Computed values

Compound, Space group, Case, Method, Remark, ΔE_f [eV]
Ag₂K₂S₄Ti, C222, "neutral oxygen interstitial, 36-atom cell, from the pure elements", optPBE-vdW, doubtful: it includes the strain energy of another functional's geometry, -0.93
Al₄CaMg, F4̄3m, "neutral aluminum monovacancy, 48-atom cell, from the pure elements", PBEsol, doubtful, 0.86